First-principles data

- low-density a-InGaZnO$_{4}$ model with ρ = 5.53 g·cm⁻³, O atom (bonded to 2 In and 1 Zn; 3.48 Å from the defect) at interstitial H (charge -1; as a hydroxyl; nearest metals Zn at 2.4 Å, In at 2.5 Å, In at 2.5 Å, In at 2.6 Å and Ga at 2.9 Å): HSE06 on r2SCAN geometries (remark: such values missed their lab check; a learned potential made the glass; it may ionize in a larger cell; metals trap two of the electrons, and in HSE06 such forms are almost never as stable as charge +1) ¹⁷O quadrupole coupling constant (C_Q) 5.42 MHz